BaSeS3 (space group Pnma); r²SCAN+rVV10; average on-site IFC (Ba): 55 N/m; average on-site IFC (Se): 220 N/m; average on-site IFC (S): 98 N/m
rhombohedral ScSiSe$_{3}$ (space group R-3, No. 148); r²SCAN+rVV10; average on-site IFC (Sc): 119 N/m; average on-site IFC (Si): 266 N/m; average on-site IFC (Se): 123 N/m
orthorhombic Mg$_{2}$GaPN$_{4}$ (space group Pmn2$_{1}$, No. 31); r2SCAN; average on-site IFC (Mg): 201 N/m; average on-site IFC (Ga): 279 N/m; average on-site IFC (P): 690 N/m; average on-site IFC (N): 345 N/m
cubic LiMoRuGa (space group F-43m, No. 216); r2SCAN; average on-site IFC (Li): 79 N/m; average on-site IFC (Mo): 234 N/m; average on-site IFC (Ru): 229 N/m; average on-site IFC (Ga): 143 N/m
monoclinic SmEr$_{3}$S$_{6}$ (space group P2$_{1}$/m, No. 11); r2SCAN; average on-site IFC (Sm): 115 N/m; average on-site IFC (Er): 142 N/m; average on-site IFC (S): 114 N/m
tetragonal SrAl$_{4}$Sb$_{2}$O$_{12}$ (space group I4/m, No. 87); r2SCAN; average on-site IFC (Sr): 54 N/m; average on-site IFC (Al): 328 N/m; average on-site IFC (Sb): 665 N/m; average on-site IFC (O): 274 N/m
BaP (space group P-62m); r²SCAN+rVV10; average on-site IFC (Ba): 72 N/m; average on-site IFC (P): 93 N/m
tetragonal Bi2 Mg1 Sn1 (space group I-42d, #122); r²SCAN+rVV10; average on-site IFC (Mg): 70 N/m; average on-site IFC (Sn): 119 N/m; average on-site IFC (Bi): 102 N/m
tetragonal CuAlGeSe$_{4}$ (space group I-4, No. 82); r2SCAN; average on-site IFC (Cu): 60 N/m; average on-site IFC (Al): 167 N/m; average on-site IFC (Ge): 201 N/m; average on-site IFC (Se): 133 N/m
alpha-quartz-type boron phosphate; r2SCAN; average on-site IFC (B): 477 N/m; average on-site IFC (P): 1081 N/m; average on-site IFC (O): 452 N/m
tetragonal Ca$_{4}$GeSe$_{5}$ (space group I4, No. 79); r²SCAN+rVV10; average on-site IFC (Ca): 80 N/m; average on-site IFC (Ge): 58 N/m; average on-site IFC (Se): 83 N/m
hexagonal potassium hexafluorosilicate (space group P6$_{3}$mc, No. 186); r2SCAN; average on-site IFC (K): 40 N/m; average on-site IFC (Si): 643 N/m; average on-site IFC (F): 175 N/m
trigonal BaGaSb (space group P3m1, No. 156); r²SCAN+rVV10; average on-site IFC (Ba): 66 N/m; average on-site IFC (Ga): 82 N/m; average on-site IFC (Sb): 80 N/m
monoclinic SrFe$_{3}$(P$_{2}$O$_{7}$)$_{2}$ (space group P2$_{1}$/c, No. 14); r²SCAN+U; average on-site IFC (Sr): 90 N/m; average on-site IFC (Fe): 156 N/m; average on-site IFC (P): 1015 N/m; average on-site IFC (O): 356 N/m
monoclinic KNaV$_{2}$O$_{6}$ (space group C2/c, No. 15); r2SCAN; average on-site IFC (K): 44 N/m; average on-site IFC (Na): 51 N/m; average on-site IFC (V): 794 N/m; average on-site IFC (O): 258 N/m
monoclinic Ba$_{2}$SrY$_{2}$Cu$_{2}$PtO$_{10}$ (space group C2/m, No. 12); r2SCAN; average on-site IFC (Ba): 99 N/m; average on-site IFC (Sr): 104 N/m; average on-site IFC (Y): 238 N/m; average on-site IFC (Cu): 214 N/m; average on-site IFC (Pt): 700 N/m; average on-site IFC (O): 166 N/m
rhombohedral zinc oxide (space group R3m, No. 160); r2SCAN; average on-site IFC (Zn): 177 N/m; average on-site IFC (O): 205 N/m
CuBSeS (space group I212121); r2SCAN; average on-site IFC (Cu): 81 N/m; average on-site IFC (B): 198 N/m; average on-site IFC (Se): 215 N/m; average on-site IFC (S): 216 N/m
monoclinic C$_{6}$H$_{2}$NF$_{5}$ (space group Cc, No. 9); r²SCAN+rVV10; average on-site IFC (C): 800 N/m; average on-site IFC (H): 283 N/m; average on-site IFC (N): 819 N/m; average on-site IFC (F): 264 N/m
cubic calcium gallate (space group Fd-3m, No. 227); r2SCAN; average on-site IFC (Ca): 211 N/m; average on-site IFC (Ga): 241 N/m; average on-site IFC (O): 201 N/m
rhombohedral ZnCoF$_{6}$ (space group R-3, No. 148); r²SCAN+U; average on-site IFC (Zn): 157 N/m; average on-site IFC (Co): 685 N/m; average on-site IFC (F): 151 N/m
hexagonal K$_{6}$CdO$_{4}$ (space group P6$_{3}$mc, No. 186); r2SCAN; average on-site IFC (K): 47 N/m; average on-site IFC (Cd): 150 N/m; average on-site IFC (O): 76 N/m
orthorhombic Ba$_{2}$CaF$_{6}$ (space group Immm, No. 71); r2SCAN; average on-site IFC (Ba): 129 N/m; average on-site IFC (Ca): 99 N/m; average on-site IFC (F): 65 N/m
rhombohedral Cu$_{2}$Cr$_{3}$HfSe$_{8}$ (space group R-3m, No. 166); r2SCAN; average on-site IFC (Cu): 80 N/m; average on-site IFC (Cr): 144 N/m; average on-site IFC (Hf): 143 N/m; average on-site IFC (Se): 133 N/m
monoclinic Sr$_{6}$SeS$_{5}$ (space group C2/m, No. 12); r²SCAN+rVV10; average on-site IFC (Sr): 85 N/m; average on-site IFC (Se): 88 N/m; average on-site IFC (S): 79 N/m
SrGe(BO3)2 (space group R-3); r2SCAN; average on-site IFC (Sr): 113 N/m; average on-site IFC (Ge): 438 N/m; average on-site IFC (B): 624 N/m; average on-site IFC (O): 355 N/m
orthorhombic Mg1 Mn1 O4 Zn1 (space group Imma, #74); r²SCAN+U; average on-site IFC (Mg): 221 N/m; average on-site IFC (Zn): 169 N/m; average on-site IFC (Mn): 452 N/m; average on-site IFC (O): 236 N/m
triclinic Dy$_{2}$Co(SO$_{4}$)$_{2}$(TeO$_{3}$)$_{2}$ (space group P-1, No. 2); r²SCAN+U; average on-site IFC (Dy): 212 N/m; average on-site IFC (Co): 192 N/m; average on-site IFC (Te): 492 N/m; average on-site IFC (S): 1234 N/m; average on-site IFC (O): 304 N/m
Ba3MoO6 (space group R-3); r2SCAN; average on-site IFC (Ba): 108 N/m; average on-site IFC (Mo): 474 N/m; average on-site IFC (O): 150 N/m
rhombohedral BaGe$_{7}$P$_{12}$ (space group R-3, No. 148); r2SCAN; average on-site IFC (Ba): 28 N/m; average on-site IFC (Ge): 204 N/m; average on-site IFC (P): 176 N/m
hexagonal sodium peroxide (space group P-62m, No. 189); r2SCAN; average on-site IFC (Na): 73 N/m; average on-site IFC (O): 168 N/m
tetragonal Mg$_{2}$FeF$_{6}$ (space group P4$_{2}$/mnm, No. 136); r²SCAN+U; average on-site IFC (Mg): 192 N/m; average on-site IFC (Fe): 202 N/m; average on-site IFC (F): 121 N/m